Computed values

Calculations on a single O2 molecule in an interstitial position in low-density (5.53 g/cm³) amorphous InGaZnO4 (average over sites adjacent to voids) with HSE06 (remark: a learned potential made the glass; not checked against measurements, and a related check on crystals missed) yield a transition level below conduction band (0/-2) of 0.34 eV, a transition level below conduction band (0/-1) of 0.44 eV and a transition level below conduction band (-1/-2) of 0.24 eV.